Calculated properties

compound, space group, case, functional, remark, result
La2Pd2O5, P42/m, "N on O's site, site 8k at 0.2 0.59 0.24", r²SCAN with HSE06 band edges, -, no. of unpaired electrons for defect charge +1 0.00; no. of unpaired electrons for defect charge 0 1; no. of unpaired electrons for defect charge -1 0.00
Ba3HfF10, Cmcm, F self-interstitial (F(i)), r²SCAN with HSE06 band edges, -, no. of unpaired electrons for defect charge +1 0.00; no. of unpaired electrons for defect charge 0 1; no. of unpaired electrons for defect charge -1 0.00
Cu2ScGaO4, P-3m1, "N on O's site, site 2d at 1/3 2/3 0.42", r²SCAN with HSE06 band edges, further charges may be stable, no. of unpaired electrons for defect charge 0 1; no. of unpaired electrons for defect charge -1 0.00
BaMo3O10, P21/c, "substitutional Mn on the Mo site (MnMo), 4e site (0.35, 0.63, 0.41)", r²SCAN with HSE06 band edges, further charges may be stable, no. of unpaired electrons for defect charge +1 0.00; no. of unpaired electrons for defect charge 0 1; no. of unpaired electrons for defect charge -1 2; no. of unpaired electrons for defect charge -2 3
Bi14Mo5O36, C2, "substitutional N on the O site (NO), multiplicity 4, Wyckoff letter c, fractional position 0.2, 0.75, 0.96", r²SCAN with HSE06 band edges, -, no. of unpaired electrons for defect charge +3 0.00; no. of unpaired electrons for defect charge +2 1; no. of unpaired electrons for defect charge +1 0.00; no. of unpaired electrons for defect charge -1 0.00
H-LaBO3, P21/m, La vacancy defect (VLa), r²SCAN with HSE06 band edges, further charges may be stable, no. of unpaired electrons for defect charge +1 0.00; no. of unpaired electrons for defect charge -1 0.00; no. of unpaired electrons for defect charge -2 1; no. of unpaired electrons for defect charge -3 0.00
pyrochlore Sc2Si2O7, Fd-3m, interstitial Sc, r²SCAN with HSE06 band edges, further charges may be stable, no. of unpaired electrons for defect charge +3 0.00; no. of unpaired electrons for defect charge +2 1; no. of unpaired electrons for defect charge +1 2; no. of unpaired electrons for defect charge 0 1
C8H4F3N, P21/c, "H vacancy defect (VH), 4e site (0.1, 0.15, 0.89)", r²SCAN+rVV10 with HSE06 band edges, -, no. of unpaired electrons for defect charge +1 0.00; no. of unpaired electrons for defect charge 0 1; no. of unpaired electrons for defect charge -1 0.00